BaLaAs<sub>2</sub>S<sub>6</sub> (space group #14); r2SCAN+rVV10; single-crystal elastic constant C11: 50.5 GPa; single-crystal elastic constant C12: 15.8 GPa; single-crystal elastic constant C13: 26.8 GPa; single-crystal elastic constant C22: 54.6 GPa; single-crystal elastic constant C23: 33.1 GPa; single-crystal elastic constant C33: 75.1 GPa
K<sub>6</sub>CuSi<sub>2</sub>O<sub>8</sub> (space group #2); r2SCAN meta-GGA; single-crystal elastic constant C45: -4.0 GPa; single-crystal elastic constant C46: -4.2 GPa; single-crystal elastic constant C56: -2.4 GPa
PdPtAgSb (space group F-43m); r2SCAN meta-GGA; single-crystal elastic constant C11: 157 GPa; single-crystal elastic constant C12: 142 GPa; single-crystal elastic constant C44: 46.3 GPa
Mn<sub>4</sub>Sb<sub>3</sub>As (space group #187); r2SCAN meta-GGA; single-crystal elastic constant C11: 102 GPa; single-crystal elastic constant C12: 48.7 GPa; single-crystal elastic constant C13: 33.1 GPa; single-crystal elastic constant C33: 69.5 GPa; single-crystal elastic constant C44: 44.7 GPa
C9H3F5O2 (space group P-1); r2SCAN+rVV10; single-crystal elastic constant C24: -7.3 GPa; single-crystal elastic constant C25: 4.2 GPa; single-crystal elastic constant C26: 5.0 GPa; single-crystal elastic constant C34: -2.1 GPa; single-crystal elastic constant C35: 2.1 GPa; single-crystal elastic constant C36: -5.1 GPa
Rb<sub>2</sub>CuTaS<sub>4</sub> (space group #70); r2SCAN+rVV10; single-crystal elastic constant C44: 5.5 GPa; single-crystal elastic constant C55: 5.2 GPa; single-crystal elastic constant C66: 17.2 GPa
Ba<sub>5</sub>P<sub>2</sub>OS (space group #36); r2SCAN+rVV10; single-crystal elastic constant C44: 13.4 GPa; single-crystal elastic constant C55: 31.6 GPa; single-crystal elastic constant C66: 23.9 GPa
ZrTi<sub>2</sub>Zn (space group #123); r2SCAN meta-GGA; single-crystal elastic constant C11: 146 GPa; single-crystal elastic constant C12: 94.9 GPa; single-crystal elastic constant C13: 65.3 GPa; single-crystal elastic constant C33: 100 GPa; single-crystal elastic constant C44: 60.7 GPa; single-crystal elastic constant C66: 93.0 GPa